Calculations on SnGe in C2/m with r²SCAN yield a mean distance from the Sn site to its 4 nearest neighbours of 2.722 Å.